Calculated properties

low-density amorphous InGaZnO₄ (5.24 g/cm³), O atom (bonded to 1 In and 2 Ga; 2.74 Å from the defect) at an O vacancy holding two H (charge 0; as two H on metals; the missing O was bonded to 2 In and 1 Ga; nearest metals Ga at 1.8 Å, In at 2.3 Å, In at 2.4 Å, Ga at 3.2 Å and Ga at 3.4 Å) by r2SCAN (remark: such values missed their lab check; a learned potential made the glass) => ¹⁷O C_Q 4.77 MHz, EFG tensor asymmetry 0.28
amorphous SiO₂ with 4.1×10¹⁴ OH/cm², reaction [C5H8O2]H* + RuO4 → [C5H8O2]ORuO2(OH)* at a full inhibitor layer of pivalic acid (bound by tBuCOOH + OH* → C5H9O2* + H2O; 2.8 per nm²), 1.45 nm² cell by r²SCAN+rVV10 (remark: one patch of a glass that a learned potential made; the slab has a lower form) => interatomic distance between the reacting hydrogen and oxygen atoms at the transition state 1.14 angstrom, interatomic distance between the reacting carbon and oxygen atoms at the transition state 2.36 angstrom, interatomic distance between the reacting carbon and hydrogen atoms at the transition state 1.43 angstrom